Simulation summary

1T-HfSe$_{2}$; r2SCAN+D4; bulk modulus 31 GPa